Computed values

Ga4Se3S [Cm]
functional: rev-vdW-DF2
mean electron mass: 0.12 electron masses

Zn3Sb2O6 [P21/c, no. 14]
functional: optB86b-vdW
mean electron mass: 1.90 electron masses